Calculations on Se3SiY4 (space group I4/mmm) with DFT-PBEsol yield a min. optical phonon freq. at Γ (imag. as negative) of 83.80 1/cm.